formula  symmetry  case  method  remark  result
tetragonal SrTiO3  I4/mcm  Pt on Ti's site, net spin 0 μB at charge 0 and 1 μB at charge -1  DD-r²SCAN  depends on the cell's size; may include a distortion of the host itself  transition level above valence band (0/-1) 3.45 eV; transition level below conduction band (0/-1) 0.30 eV
SiC  P6$_{3}$mc, hexagonal  Cr_Si at the Si core of the Frank partial bounding an intrinsic stacking fault, 4H, 1/4[0001] Burgers vector, ⟨11-20⟩ line, (0001) fault, lowest core configuration found, one defect per 12.3 Å of dislocation line  r²SCAN  -  distance from Cr to its nearest atom (in the bulk, charge 0) 1.95 Å; Löwdin charge of Cr (in the bulk, charge 0) 1.12 e; Hirshfeld moment of Cr (in the bulk, charge 0) 1.94 μB; relaxation volume (in the bulk, charge 0) 3.0 Å³
ZrHfO$_{4}$  Pc, monoclinic  Pt replacing Hf (Pt$_\text{Hf}$), -4 charge state, polar o-phase, Hf and Zr ordered on alternate (001) planes  r²SCAN  -  Bader charge of O (mean over 2 atoms 2.2 Å from the defect's centre, the lower in value of 2 sorts there) -1.22 e; Bader charge of O (one atom 2.2 Å from the defect's centre, the higher in value of 2 sorts there) -1.18 e; Bader charge of O (one atom 2.5 Å from the defect's centre) -1.28 e; Bader charge of O (one atom 2.6 Å from the defect's centre) -1.27 e; Bader charge of O (one atom 2.7 Å from the defect's centre) -1.31 e; Bader charge of Zr (one atom 3.0 Å from the defect's centre) 2.55 e
zinc-blende SiGe  -  Hg replacing Si (Hg$_\text{Si}$), an ordered alloy, charge 0, spin 1, about C3v symmetry, nucleus: Si with 4 Ge at 2.40 Å, 5.97 Å from the atom with the most spin, mean of 6 alike  HSE  the ground state is unsure  net spin on the atom (in its Voronoi cell) 0.017 electrons; net s spin on the atom (in its PAW sphere) 0.001 electrons; net p spin on the atom (in its PAW sphere) 0.007 electrons; net d spin on the atom (in its PAW sphere) 0.001 electrons